DFT results

1. hydrogen interstitial near the interface of nitrided SiO2 on polar 4H-SiC surfaces, SiO2/Si-face 4H-SiC(0001) after nitridation, within the amorphous SiO2 layer 3.5 Å from interface 1, q = +1: bound to 1 O, q = -1: bound to 1 Si: r2SCAN (remark: one site in one model; its depth differs with its charge; the same calculation in HSE06 missed its lab check) effective correlation energy U (charge 0) -1.31 eV
2. peroxide-type STH defect (q = +2) in a-InGaZnO (In/Ga/Zn = 10/1/1), on atoms near (within a few Å of) an O site of the highest valence state, which started with one Ga bond of 1.89 Å and In bonds of 2.10, 2.25 and 2.38 Å: DD-PBE0 (remark: a learned potential made the glass; not checked against measurements, and a related check on crystals missed; a single hole may be bound too weakly; one site in one model; includes a lasting rearrangement of the glass) effective correlation energy U -0.81 eV
3. O vacancy near the interface of orthorhombic Hf0.5Zr0.5O2(100) on amorphous Al2O3, 0.0 Å deep in the a-Al2O3 layer measured from interface 1, bonded to 2 Al, 1 Hf and 1 Zr: TASK (remark: one site in one model; a lower structure may be missing; the same calculation in HSE06 missed its lab check) effective correlation energy U (charge +1) 0.22 eV
4. near-interface Si dangling bond backed by three C, Al2O3 on 4H-SiC(0001), depth 0.9 Å in the 4H-SiC, Al2O3 on Si-face (0001), interface 1: TASK (remark: one site in one model; the same calculation in HSE06 failed its lab check) effective correlation energy U (charge 0) 0.92 eV
5. substitutional N on the O site in amorphous In-Ga-O (In:Ga = 2:1), at an O site with original In–O bond lengths of 2.14, 2.16, 2.20 and 2.38 Å: DD-PBE0 (remark: a learned potential made the glass; not checked against measurements, and a related check on crystals missed; a single hole may be bound too weakly; one site in one model) effective correlation energy U -0.68 eV
6. a-In-Ga-Zn-O (In:Ga:Zn = 2:3:1) containing an O_i defect, site relaxing to an O–O peroxide dimer in the 0 charge state, with neighbors Ga at 1.89 Å and In at 2.37 Å on one end, Ga at 1.94 Å and In at 2.20 Å on the other: DD-PBE0 (remark: a learned potential made the glass; not checked against measurements, and a related check on crystals missed; a single hole may be bound too weakly; one site in one model) effective correlation energy U -0.80 eV
7. O interstitial near the amorphous HfO2/amorphous InGaZnO4 interface, 0.5 Å into the amorphous HfO2 from interface 1, bonded to 1 O + 1 Zn at charge +2, bonded to 1 Hf + 1 In + 1 Zn at charge -2: HISS (remark: one site in one model; a broken-symmetry spin state; its depth differs with its charge; the same calculation in HSE06 missed its lab check) effective correlation energy U (charge +1) 0.78 eV
8. N on O's site in amorphous In-Ga oxide (In:Ga = 1:2), at an O site originally bonded to Ga at 1.88 Å, Ga at 1.91 Å, Ga at 1.95 Å: DD-PBE0 (remark: a learned potential made the glass; not checked against measurements, and a related check on crystals missed; a single hole may be bound too weakly; one site in one model) effective correlation energy U 0.09 eV
9. one N atom replacing one O atom in a-Ga2O3, O site originally coordinated by three Ga atoms at 1.90, 1.90 and 1.98 Å: r2SCAN (remark: a learned potential made the glass; not checked against measurements, and a related check on crystals missed; a single hole may be bound too weakly; one site in one model) effective correlation energy U 0.77 eV
10. a-In-Ga-Zn-O (In:Ga:Zn = 2:1:1) containing an O_i defect, where, in charge state 0, a peroxide bond joins an O lying 2.01 Å from Ga and 2.18 Å from In to an O lying 2.20, 2.21 and 2.60 Å from three In atoms: DD-PBE0 (remark: a learned potential made the glass; not checked against measurements, and a related check on crystals missed; a single hole may be bound too weakly; one site in one model) effective correlation energy U -0.47 eV
11. single N-for-O substitution in an amorphous oxide with cation composition In:Ga:Zn = 3:1:1, first shell of the O site before the defect is introduced: Ga at 2.00 Å, In at 2.19, 2.32 and 2.34 Å: HISS (remark: a learned potential made the glass; not checked against measurements, and a related check on crystals missed; a single hole may be bound too weakly; one site in one model) effective correlation energy U -0.06 eV
12. O vacancy near the amorphous Al2O3/amorphous InGaZn4O7 interface, 0.2 Å deep in the a-InGaZn4O7 layer measured from interface 2, bonded to 1 Al, 1 In and 1 Zn: r2SCAN (remark: one site in one model; a lower structure may be missing; the same calculation in HSE06 missed its lab check) effective correlation energy U (charge +1) -0.34 eV